r²SCAN run on Ruddlesden-Popper FeO4Sr2 (remark: the magnetic order is undecided) finished: net magnetic moment = 0.5 μB/atom
r²SCAN+rVV10 run on monoclinic Cl4MnNa (P2/c, No. 13) finished: net magnetic moment = 0.0 μB/atom
r²SCAN+rVV10 run on wurtzite boron phosphide finished: net magnetic moment = 0.0 μB/atom
r²SCAN run on trigonal HfN2Zn (P3m1, No. 156) finished: net magnetic moment = 0.0 μB/atom
r²SCAN+rVV10 run on BaHfS3 (P63/mmc) finished: net magnetic moment = 0.0 μB/atom
r²SCAN+rVV10 run on rhombohedral AgBi3 (R-3m, No. 166) finished: net magnetic moment = 0.0 μB/atom
HSE06+D3 run on rhombohedral Ba2I2Te (R-3m, No. 166) finished: net magnetic moment = 0.0 μB/atom
r²SCAN run on tetragonal Ga2Zr3 (P4/mbm, No. 127) finished: net magnetic moment = 0.0 μB/atom